First-principles data

Crystal; Case; Method; Remark; ΔE_B(O 1s, initial state) with respect to the pristine-film O average [eV]; Initial-state chemical shift of the O 1s XPS binding energy from the same atom's defect-free value [eV]
amorphous indium zinc oxide with an atomic In:Zn ratio of 1:5; "O atom (bonded to 1 In and 3 Zn; 2.90 Å from the defect) at an O vacancy (charge +2; the missing O was bonded to 1 In and 3 Zn; nearest metals Zn at 1.7 Å, Zn at 1.9 Å, Zn at 2.5 Å, In at 2.7 Å and Zn at 3.3 Å)"; r²SCAN; "not checked against measurements; a learned potential made the glass; includes a lasting rearrangement of the glass; without the cell's charged background, about 0.2 eV higher per unit of positive charge; with the core hole its sign may differ"; 0.03; 0.00
amorphous indium zinc oxide with an atomic In:Zn ratio of 2:1; "O atom (bonded to 4 Zn; 3.75 Å from the defect) at interstitial H (charge -1; as a hydroxyl; nearest metals Zn at 2.4 Å, In at 2.8 Å, In at 2.9 Å, In at 3.0 Å and In at 3.1 Å)"; r²SCAN; "not checked against measurements; a learned potential made the glass; metals trap two of the electrons, and in HSE06 such forms are almost never as stable as charge +1; without the cell's charged background, about 0.2 eV higher per unit of positive charge; with the core hole its sign may differ"; 0.14; 0.16
amorphous Ga-Zn oxide (Ga:Zn = 1:2); "O atom (bonded to 1 Ga and 2 Zn; 3.94 Å from the defect) at interstitial H (charge -1; as a hydroxyl; nearest metals Ga at 2.3 Å, Ga at 2.5 Å, Ga at 2.5 Å, Zn at 3.0 Å and Zn at 3.5 Å)"; r²SCAN; "not checked against measurements; a learned potential made the glass; metals trap two of the electrons, and in HSE06 such forms are almost never as stable as charge +1; without the cell's charged background, about 0.2 eV higher per unit of positive charge; with the core hole its sign may differ"; -0.50; 0.10
amorphous Ga-Zn oxide (Ga:Zn = 2:1); "O atom (bonded to 2 Ga and 1 Zn; 2.87 Å from the defect) at interstitial H (charge +1; as a hydroxyl; nearest metals Ga at 2.4 Å, Zn at 2.5 Å, Zn at 2.6 Å, Ga at 2.8 Å and Ga at 3.1 Å)"; r²SCAN; "not checked against measurements; a learned potential made the glass; without the cell's charged background, about 0.2 eV higher per unit of positive charge; with the core hole its sign may differ"; 0.31; 0.20
amorphous multicomponent oxide with In, Ga and Zn cations in a mole ratio of 2:1:3; "O atom (bonded to 3 In; 3.41 Å from the defect) at an O vacancy holding one H (charge -1; as H on metal; the missing O was bonded to 2 In and 2 Zn; nearest metals Zn at 1.8 Å, Zn at 1.9 Å, In at 2.4 Å, In at 3.1 Å and Zn at 3.5 Å)"; r²SCAN; "not checked against measurements; a learned potential made the glass; the structure isn't a minimum in HSE06; it may ionize in a larger cell; metals trap two of the electrons, and in HSE06 such forms are almost never as stable as charge +1; without the cell's charged background, about 0.2 eV higher per unit of positive charge; with the core hole its sign may differ"; -0.50; -0.30
amorphous gallium zinc oxide with an atomic Ga:Zn ratio of 1:1; "O atom (bonded to 2 Ga and 1 Zn; 2.49 Å from the defect) at interstitial H (charge -1; as H on metal; nearest metals Ga at 1.5 Å, Zn at 2.1 Å, Ga at 2.7 Å, Zn at 2.9 Å and Ga at 3.1 Å)"; r²SCAN; "not checked against measurements; a learned potential made the glass; usually not the lowest form at this charge; without the cell's charged background, about 0.2 eV higher per unit of positive charge; with the core hole its sign may differ"; -0.39; -0.21
amorphous multicomponent oxide with In, Ga and Zn cations in a mole ratio of 1:4:1; "O atom (bonded to 2 Ga and 1 Zn; 3.03 Å from the defect) at an O vacancy holding two H (charge +2; as one H on metal and a hydroxyl; the missing O was bonded to 1 In, 1 Ga and 2 Zn; nearest metals Zn at 1.9 Å, Zn at 2.0 Å, Ga at 2.2 Å, In at 2.4 Å and Ga at 3.5 Å)"; r²SCAN; "not checked against measurements; a learned potential made the glass; the structure isn't a minimum in HSE06; without the cell's charged background, about 0.2 eV higher per unit of positive charge; with the core hole its sign may differ"; 0.21; 0.12
amorphous indium gallium oxide with an atomic In:Ga ratio of 1:1; "O atom (bonded to 3 In and 1 Ga; 3.77 Å from the defect) at an O vacancy holding one H (charge +1; as H on metal; the missing O was bonded to 2 In and 2 Ga; nearest metals Ga at 1.6 Å, In at 2.2 Å, In at 2.3 Å, Ga at 2.6 Å and Ga at 3.6 Å)"; r²SCAN; "not checked against measurements; a learned potential made the glass; without the cell's charged background, about 0.2 eV higher per unit of positive charge; with the core hole its sign may differ"; 0.03; -0.01
amorphous In-Zn oxide (In:Zn = 1:2); "O atom (of a hydroxyl; neighbours Zn at 1.92 Å (which has 4 O), Zn at 2.04 Å (4 O), In at 2.35 Å (6 O); H at 1.000 Å; 1.0 Å from the defect) at interstitial H (charge -1; as a hydroxyl; nearest metals Zn at 2.3 Å, Zn at 2.4 Å, In at 2.8 Å, Zn at 3.0 Å and In at 3.0 Å)"; r²SCAN; "not checked against measurements; a learned potential made the glass; it may ionize in a larger cell; metals trap two of the electrons, and in HSE06 such forms are almost never as stable as charge +1; without the cell's charged background, about 0.2 eV higher per unit of positive charge; with the core hole its sign may differ"; 0.66; 0.80
amorphous InGaZnO4 (cooled at 270 K/ps); "O atom (bonded to 1 In, 1 Ga and 1 Zn; 2.79 Å from the defect) at an O vacancy with one H 3.6 Å away (charge -1; as H on metal; the missing O was bonded to 2 In and 1 Ga; the metals nearest to the vacant site are Zn at 1.5 Å, In at 1.9 Å, Zn at 2.1 Å, Zn at 2.6 Å and Ga at 3.0 Å)"; r²SCAN; "not checked against measurements; a learned potential made the glass; metals trap two of the electrons, and in HSE06 such forms are almost never as stable as charge +1; includes a lasting rearrangement of the glass; without the cell's charged background, about 0.2 eV higher per unit of positive charge; with the core hole its sign may differ"; 0.03; 0.41
amorphous multicomponent oxide with In, Ga and Zn cations in a mole ratio of 3:2:1; "O atom (bonded to 1 In and 2 Ga; 2.54 Å from the defect) at an O vacancy (charge 0; the missing O was bonded to 1 In, 1 Ga and 1 Zn; nearest metals Zn at 2.1 Å, In at 2.3 Å, Ga at 2.5 Å, Ga at 2.6 Å and Zn at 3.2 Å)"; r²SCAN; "not checked against measurements; a learned potential made the glass; with the core hole its sign may differ"; 0.78; 0.15
amorphous multicomponent oxide with In, Ga and Zn cations in a mole ratio of 4:1:1; "O atom (bonded to 2 In and 2 Ga; 2.88 Å from the defect) at interstitial H (charge -1; as a hydroxyl; nearest metals Zn at 2.4 Å, In at 2.7 Å, In at 3.1 Å, Ga at 3.1 Å and Ga at 3.2 Å)"; r²SCAN; "not checked against measurements; a learned potential made the glass; it may ionize in a larger cell; metals trap two of the electrons, and in HSE06 such forms are almost never as stable as charge +1; includes a lasting rearrangement of the glass; without the cell's charged background, about 0.2 eV higher per unit of positive charge; with the core hole its sign may differ"; -0.22; -0.06